Computed values

| Crystal | Symmetry | Method | Result |
|---|---|---|---|
| Ta$_3$Nb$_3$Sn$_2$ | R32 | PBE | density 11.68 g/cc; formation energy ΔE$_{cp}$ relative to the most competing phases 1 meV atom⁻¹; E$_{coh}$ 6.57 eV/atom; DOS at E$_F$ 1.60 per eV per atom |
| GdSc$_2$UO$_6$ | Pmc2$_1$ | r2SCAN+U | max. atomic moment 6.85 μB; volume magnetization μ$_{0M}$ 0.00 T; ferromagnetic stabilization energy relative to the lowest competing magnetic order -7 meV per magnetic atom |
| TlMnF4 | C2/c | r2SCAN | density 6.11 g/cc; formation energy ΔE$_{cp}$ relative to the most competing phases -36 meV atom⁻¹; E$_{coh}$ 4.08 eV/atom |
| GdSiTe$_3$ | R$\bar{3}$ | r2SCAN+rVV10 | calculated smallest direct band-gap energy E$_g$,dir 1.20 eV |